monoclinic BiSbSeTe2 (C2/m), two-dimensional crystal, 2-layer-thick film | PBEsol | ionization energy 4.93 eV
monoclinic GeSnO4(001) (P21/c), film 7.7 angstroms in thickness | PBE | ionization energy 7.21 eV